{"compound": "rutile TiO2 with 1 Sn for Ti in 8 formula units", "system": "(110) film clamped to the lattice of MoO2, space group Cm, the ideal rutile cell's axes a ≤ b, single domain at 0 K and fixed strain", "method": "DFT (LDA)", "remark": "the same calculation in r2SCAN+rVV10 missed its lab check; the cell is polar, so this may be a frozen ferroelectric's response; undoped rutile TiO2 comes out much too soft", "permittivity between fields of ±1 MV/cm (normal to the film)": 67.9, "polarization induced by 1 MV/cm (normal to the film) [μC/cm²]": 5.92, "energy density stored at 1 MV/cm (normal to the film) [J/cm³]": 2.93}
{"compound": "Ru (0001), bare", "system": "reaction Ru(EtCp)2 → C14H17Ru* + H* (by C-H scission; Ru(EtCp)2 = bis(ethylcyclopentadienyl)ruthenium) at a full inhibitor layer of pyridine (bound by pyridine → pyridine*; 2.5 per nm²), less one molecule per cell,, 1.57 nm² cell", "method": "optB88-vdW//r²SCAN+rVV10", "remark": "not checked against measurements", "transition-state energy (relative to the separated reactants) [eV]": 0.12, "activation barrier (from the adsorbed state) [eV]": 1.47, "shift of the transition-state energy by the inhibitor (inhibited less uninhibited surface, each at its best site) [eV]": 1.79, "reaction energy (from the separated reactants to the adsorbed products) [eV]": -0.30}
{"compound": "amorphous In-Ga-Zn oxide (In:Ga:Zn = 2:1:2)", "system": "O atom (bonded to 3 In and 1 Zn; 3.10 Å from the defect) at an O vacancy holding one H (charge +1; as H on metal; the missing O was bonded to 3 In; nearest metals In at 2.1 Å, In at 2.1 Å, In at 2.6 Å, In at 3.3 Å and Zn at 3.5 Å)", "method": "HSE06 on r²SCAN geometries", "remark": "such values missed their lab check; a learned potential made the glass", "quadrupole coupling C_Q of ¹⁷O [MHz]": 2.20}
{"compound": "free-standing (-111) slab of monoclinic (P21/c) Hf0.5Zr0.5O2 with 5 cation layers", "system": "Hf and Zr in alternate planes, with 6 H2O taken up on each face per 44 Å² cell", "method": "r²SCAN on r²SCAN+rVV10 geometries", "remark": "not checked against measurements; some molecules are loosely bound and turn easily; sensitive to the arrangement of H", "magnitude of the difference between its faces' vacuum levels [eV]": 0.04}